fcc lanthanum (temperature: 300) was studied in PET-OMat, anharmonic (SCPH), on a structure that the potential relaxed and DFT didn't, where its lowest static frequency in the superlattice at 300 K by SCPH in a learned potential equals 24 cm⁻¹, its static frequency of the softest mode that doubles the cell at 300 K by SCPH in a learned potential equals 27 cm⁻¹, its anharmonicity σ, with zero-point motion, at 300 K by SCPH in a learned potential equals 0.25, its vibrational free energy at 300 K by SCPH in a learned potential equals -99.2 meV per atom, its temperature from which it is stable by SCPH in a learned potential equals 0.0 K and its anharmonicity σ, without zero-point motion, at 300 K by SCPH in a learned potential equals 0.25.